crystal & case & method & remark & result \\
\hline
bare amorphous InGaZnO4 & band of the rock of CH3 bonded to Al (the lower in wavenumber of 2 such; one mode per cell) at the reacting site after the step AlMe2* → AlMe* + Me* (earlier: AlMe3 monomer dissociates at its bond to Me), 1.2 nm² cell & r2SCAN+rVV10 & such values missed their lab check in r2SCAN+rVV10; one small patch, and a learned potential made the glass; the product may have lower forms & harmonic frequency 655 cm-1 \\
α-cristobalite SiO$_{2}$(101) surface with 4.9 single silanol groups per nm² & band of the bend of OH bonded to Si (the higher in wavenumber of 2 such; one mode per cell) at the reacting site after the step Hf-O-H* + InMe3 → Hf-O-InMe2* + CH4 (earlier: HfCl4 binds at O-H and loses Cl as HCl, then H2O replaces the grafted group's Cl with OH, releasing HCl (three times)), supercell cross-section 1.6 nm² & r2SCAN+rVV10 & such values missed their lab check in r2SCAN+rVV10; the product may have lower forms & harmonic frequency 1069 cm-1; harmonic frequency of the deuterated isotopologue (D replacing H) 788 cm-1 \\
(0001) face of beta-Si$_{3}$N$_{4}$ carrying 6.0 NH$_{2}$ sites and 6.0 NH sites per nm² & band of the bend of NH bonded to two Si (2 modes per cell) at the reacting site before the step Ru(chd)(CO)3 → Ru(chd)(CO)2* + CO (chd = 1,3-cyclohexadiene), supercell cross-section 1.5 nm² & r2SCAN+rVV10 & such values missed their lab check in r2SCAN+rVV10 & intensity-weighted band center in the harmonic approximation 1215 cm-1; harmonic frequency of the deuterated isotopologue (D replacing H) 1030 cm-1 \\
H-passivated Si(100)-2×1 surface made up of H–Si–Si–H dimers & band of the bend of SiH bonded to three Si (2 modes per cell) at the reacting site before the step Si-H* + SiPh(OMe)3 → Si-SiPh(OMe)2* + MeOH, supercell cross-section 1.2 nm² & rev-vdW-DF2 & - & intensity-weighted band center in the harmonic approximation 592 cm-1 \\